Relaxed structures from a DFT study of one impact of a neutral 75 eV Ar atom on bare Mo(110); incident along the normal, on a line that passes 0.87 Å from Mo at the top and 0.84 Å from Mo 2.1 Å below the top

They can include metastable forms, forms that only their symmetry keeps from distorting, and reference structures, such as a clean host or a free molecule. Many lattices were held, and may come from another functional. Learned potentials proposed many of the starting structures, and made any amorphous part.

A slab after an impact (130 Mo atoms), relaxed in r2SCAN with the first 26 atoms held:
130
Lattice="8.5316 -10.7249 0 13.7454 4.0218 0 0 0 22.8" pbc="T T F"
Mo 9.954 -10.055 2
Mo 7.584 -8.714 2
Mo 12.797 -8.714 2
Mo 10.428 -7.373 2
Mo 15.641 -7.373 2
Mo 8.058 -6.033 2
Mo 13.271 -6.033 2
Mo 18.485 -6.033 2
Mo 5.688 -4.692 2
Mo 10.902 -4.692 2
Mo 16.115 -4.692 2
Mo 3.318 -3.352 2
Mo 8.532 -3.352 2
Mo 13.745 -3.352 2
Mo 18.959 -3.352 2
Mo 6.162 -2.011 2
Mo 11.375 -2.011 2
Mo 16.589 -2.011 2
Mo 3.792 -0.67 2
Mo 9.006 -0.67 2
Mo 14.219 -0.67 2
Mo 6.636 0.67 2
Mo 11.849 0.67 2
Mo 9.479 2.011 2
Mo 14.693 2.011 2
Mo 12.323 3.352 2
Mo 11.373 -9.38 4.126
Mo 9.002 -8.043 4.122
Mo 14.222 -8.04 4.119
Mo 6.636 -6.71 4.119
Mo 11.851 -6.709 4.12
Mo 17.061 -6.705 4.116
Mo 4.266 -5.361 4.121
Mo 9.487 -5.367 4.119
Mo 14.692 -5.362 4.119
Mo 19.909 -5.367 4.13
Mo 7.112 -4.022 4.12
Mo 12.321 -4.017 4.121
Mo 17.541 -4.024 4.125
Mo 4.735 -2.682 4.118
Mo 9.951 -2.678 4.118
Mo 15.167 -2.674 4.116
Mo 2.376 -1.339 4.117
Mo 7.577 -1.34 4.125
Mo 12.797 -1.34 4.121
Mo 0.007 0.002 4.125
Mo 5.21 0.006 4.128
Mo 10.429 -0.002 4.12
Mo 15.637 0.001 4.129
Mo 8.06 1.337 4.123
Mo 13.265 1.345 4.131
Mo 10.896 2.683 4.122
Mo 15.648 -7.376 6.342
Mo 10.906 -4.696 6.349
Mo 8.539 -3.359 6.341
Mo 6.163 -2.006 6.349
Mo 9.951 -10.062 6.37
Mo 7.581 -8.713 6.376
Mo 12.78 -8.712 6.387
Mo 10.42 -7.384 6.376
Mo 8.045 -6.034 6.37
Mo 13.28 -6.026 6.352
Mo 18.502 -6.035 6.378
Mo 5.682 -4.684 6.363
Mo 16.13 -4.695 6.364
Mo 3.304 -3.35 6.367
Mo 13.75 -3.342 6.352
Mo 18.964 -3.347 6.359
Mo 11.386 -2.002 6.372
Mo 16.59 -2.024 6.356
Mo 3.781 -0.675 6.366
Mo 8.998 -0.677 6.36
Mo 14.232 -0.674 6.376
Mo 6.621 0.69 6.355
Mo 11.838 0.677 6.352
Mo 9.48 2.012 6.353
Mo 14.685 2.013 6.374
Mo 12.327 3.365 6.381
Mo 7.579 -1.344 8.524
Mo 8.527 -10.694 8.628
Mo 11.368 -9.398 8.636
Mo 9.023 -8.065 8.61
Mo 14.206 -8.038 8.623
Mo 6.657 -6.705 8.598
Mo 11.822 -6.688 8.614
Mo 17.069 -6.734 8.62
Mo 9.473 -5.357 8.58
Mo 14.661 -5.366 8.553
Mo 19.928 -5.333 8.631
Mo 7.11 -4.014 8.586
Mo 12.338 -4.009 8.59
Mo 17.553 -4.024 8.564
Mo 4.72 -2.685 8.578
Mo 9.956 -2.707 8.594
Mo 15.167 -2.666 8.62
Mo 12.805 -1.352 8.615
Mo 2.336 -1.307 8.621
Mo 18.005 -1.339 8.589
Mo 15.605 -0.051 8.606
Mo 5.208 -0.006 8.597
Mo 10.428 0.021 8.572
Mo 13.319 1.313 8.595
Mo 8.052 1.351 8.596
Mo 10.94 2.704 8.625
Mo 14.65 2.004 10.585
Mo 12.814 -8.71 10.677
Mo 15.645 -7.378 10.732
Mo 10.468 -7.28 10.665
Mo 8.075 -6.005 10.658
Mo 13.305 -5.948 10.699
Mo 10.915 -4.701 10.719
Mo 16.133 -4.682 10.747
Mo 8.569 -3.435 10.719
Mo 13.725 -3.364 10.699
Mo 3.346 -3.34 10.7
Mo 18.924 -3.328 10.734
Mo 6.179 -1.993 10.721
Mo 8.995 -0.681 10.699
Mo 6.612 0.713 10.722
Mo 11.811 0.663 10.711
Mo 12.281 3.323 10.687
Mo 18.454 -6.11 10.786
Mo 5.711 -4.62 10.833
Mo 16.747 -2.083 10.794
Mo 11.356 -2.042 10.753
Mo 3.821 -0.699 10.807
Mo 9.469 1.929 10.874
Mo 17.644 -4.293 12.533
Mo 4.733 -2.618 12.519
Mo 10.428 -0.044 12.506
